| formula | system | method | remark | result |
|---|---|---|---|---|
| adsorption system of Fe(CO)₅ on hydroxylated Al₂O₃(0001) (α phase), 15.3 bridging OH nm^-2 | intact molecule, surface coverage 0.73 nm^-2 | r²SCAN+rVV10 | - | closest H···O hydrogen-bonding contact, surface O-H as donor 2.23 Å |
| BuOH adsorbed on β-Si3N4(0001) with 6.0 NH2 and 6.0 NH per nm² | coverage 0.67 per nm², intact | r²SCAN+rVV10 | - | O-H(ads)···N hydrogen bond length (shortest, H···N) 1.83 Å; largest O-H bond length change, adsorbed minus free molecule 0.028 Å; maximum adsorption-induced C–C bond length change 0.011 Å |
| HfCp(NMe2)3 adsorbed on α-quartz SiO2(0001) with 9.7 geminal silanols per nm² | intact molecule, surface coverage 0.70 nm^-2 | r²SCAN+rVV10 | at best metastable, as a reacted form is lower in r2SCAN+rVV10 | closest H···N hydrogen-bonding contact, surface O-H as donor 1.94 Å; largest Hf-N bond length change, adsorbed minus free molecule 0.033 Å; largest Hf-C bond length change, adsorbed minus free molecule 0.031 Å; largest C-N bond length change, adsorbed minus free molecule 0.012 Å |
| CH2F2 adsorbed on Si(100)-(2×1), with one OH and one H on each dimer, and every OH on the same side of the row | coverage 0.85 per nm², intact | r²SCAN+rVV10 | - | closest H···F hydrogen-bonding contact, surface O-H as donor 1.98 Å; largest C-F bond length change, adsorbed minus free molecule 0.013 Å; largest C-H bond length change, adsorbed minus free molecule -0.005 Å |
| MeSO3H adsorbed on TiN(111), with a full layer of NH in the places of the next N | intact molecule, surface coverage 1.08 nm^-2 | r²SCAN+rVV10 | an idealized termination; at best metastable, as a reacted form is lower in r2SCAN+rVV10 | O-H(ads)···N hydrogen bond length (shortest, H···N) 1.69 Å; largest O-H bond length change, adsorbed minus free molecule 0.060 Å; largest S-O bond length change, adsorbed minus free molecule -0.038 Å |